{"formula": "Rb2Pb2Ti2O7", "sg": "P-3m1", "xc": "r2SCAN", "ΔE(VB1–VB2) [eV]": 0.19}
{"formula": "Au5InGa", "sg": "P4/mmm", "xc": "r2SCAN", "remark": "elastically unstable", "C11 [GPa]": 146, "C12 [GPa]": 93.1, "C13 [GPa]": 110, "C33 [GPa]": 151, "C44 [GPa]": 24.7, "C66 [GPa]": -1.6}